Calculated properties

(001) orthorhombic BaSrGe3 surface (space group Cmcm), 6.3 Å film
functional: DFT-PBEsol
work function: 3.2 eV